DFT results

TiVO4 (Pmma), (100) surface, 5.7 Å film | r²SCAN+D3(BJ)-ATM | net magnetization 0.2 μB per atom
Ag3AuIn4Sn4 intermetallic (P-43m, cubic) | DFT (PBEsol) | energy relative to the composition-weighted average of AgInSn and AuInSn in their F-43m forms 1.694 meV/atom
scandium rhodium copper boride Sc2Rh4Cu2B (I4/mmm, tetragonal), neutral Sc on the Rh site, 36-site supercell | hybrid DFT (HSE06) | D(E) averaged from about 0.4 eV below to about 0.4 eV above E_F 0.205 states/eV per atom
lanthanum cobalt silicide La2CoSi (R3m, rhombohedral) | r²SCAN+SOC | D(E) averaged from about 0.4 eV below to about 0.4 eV above E_F 1.061 states/eV per atom
Ta4Mo3 intermetallic (R3m, rhombohedral) | EAM (force field) | bulk modulus B_0 220 GPa
WCo2Ni intermetallic (I-4m2, tetragonal), (100) surface, 7.1 Å thick film | DFT (LDA) | electron work function 5.0 eV
Hf5Si3 (P63/mcm), Rh substituting for Hf (15-fold site), 1 in 20 | DFT (r2SCAN) | length of lattice vector a 7.840 Å | unit-cell parameter c 5.478 Å | average bond length at the dopant site (15 nearest neighbors) 3.142 Å | change in cell volume per atom -1.071 %
Ga3As2Sb (Cmc21), (110) surface, 4.0 Å film | DFT (LDA) (remark: doubtful: it includes the strain energy of another functional's geometry) | surface energy per unit area 0.6 J m⁻²